DFT results

* LiBa2AgH6 (P4/mmm), carriers: electrons: a calculation of masses (PBEsol's bands fitted to HSE06's, without spin-orbit coupling) minimum vertical separation between the two lowest conduction bands near the CBM (HSE06) 0.00 eV
* CaZnSi2O6 clinopyroxene, carriers: electrons: a calculation of masses (PBEsol's bands fitted to HSE06's, without spin-orbit coupling) minimum vertical separation between the two lowest conduction bands near the CBM (HSE06) 2.44 eV
* trigonal LiSi7S (P-3m1), carriers: electrons: a calculation of masses (PBEsol's bands fitted to HSE06's, without spin-orbit coupling) minimum vertical separation between the two lowest conduction bands near the CBM (HSE06) 0.14 eV
* hexagonal indium monoiodide (InI) (P63/mmc), carriers: electrons: a calculation of masses (PBEsol's bands fitted to HSE06's, with spin-orbit coupling) minimum vertical separation between the two lowest conduction bands near the CBM (HSE06) 1.38 eV, limited electron density-of-states effective mass (HSE06) 0.54 m₀
* TlBa2NbO6 (Fm-3m), carriers: electrons: a calculation of masses (PBEsol's bands fitted to HSE06's, without spin-orbit coupling) minimum vertical separation between the two lowest conduction bands near the CBM (HSE06) 1.29 eV
* trigonal MgAl3Te4I (P3m1), carriers: electrons: a calculation of masses (PBEsol's bands fitted to HSE06's, with spin-orbit coupling) minimum vertical separation between the two lowest conduction bands near the CBM (HSE06) 0.05 eV, HSE06 minimum same-k energy spacing from the lowest conduction band to the next near the conduction band minimum (up to 5 eV) 0.05 eV
* cubic RhSbSe (P213), carriers: electrons: a calculation of masses (PBEsol's bands fitted to HSE06's, with spin-orbit coupling) minimum vertical separation between the two lowest conduction bands near the CBM (HSE06) 0.00 eV
* SrMg5As4 (P-3m1), carriers: electrons: a calculation of masses (PBEsol's bands fitted to HSE06's, without spin-orbit coupling) minimum vertical separation between the two lowest conduction bands near the CBM (HSE06) 0.14 eV
* Ba2CaWO6 (Fm-3m), carriers: both: a calculation of masses (PBEsol's bands fitted to HSE06's, with spin-orbit coupling only for holes) minimum vertical separation between the two lowest conduction bands near the CBM (HSE06) 1.03 eV, average hole effective mass (HSE06) 2.40 m₀, m_h* in the lightest direction (HSE06) 2.40 m₀, maximum effective mass of holes over all directions with the HSE06 hybrid functional 2.40 m₀, HSE06 hole DOS mass 6.76 m₀, assured m*_DOS,h (HSE06) 6.76 m₀
* CsCaICl2 (Cmcm), carriers: both: a calculation of masses (PBEsol's bands fitted to HSE06's, with spin-orbit coupling only for holes) minimum vertical separation between the two lowest conduction bands near the CBM (HSE06) 0.21 eV, average hole effective mass (HSE06) 1.11 m₀, m_h* in the lightest direction (HSE06) 0.41 m₀, HSE06 hole DOS mass 3.06 m₀, assured m*_DOS,h (HSE06) 3.06 m₀, valence band complexity factor N_v*K* from HSE06 4.6
* tetragonal dizinc stannate (Zn2SnO4) (P4122), carriers: electrons: HSE06 hybrid DFT minimum vertical separation between the two lowest conduction bands near the CBM (HSE06) 2.92 eV, HSE06 minimum same-k energy spacing from the lowest conduction band to the next near the conduction band minimum (up to 5 eV) 2.92 eV
* rhombohedral potassium calcium triiodide (KCaI3) (R3c), carriers: both: a calculation of masses (PBEsol's bands fitted to HSE06's, with spin-orbit coupling) minimum vertical separation between the two lowest conduction bands near the CBM (HSE06) 0.22 eV, average hole effective mass (HSE06) 1.09 m₀, m_h* in the lightest direction (HSE06) 0.66 m₀, maximum effective mass of holes over all directions with the HSE06 hybrid functional 1.60 m₀, HSE06 hole DOS mass 0.98 m₀, assured m*_DOS,h (HSE06) 0.98 m₀